{"compound": "tetragonal BiGa2La5", "space_group": "#140", "method": "r2SCAN+rVV10", "volume [A^3/atom]": 31.2}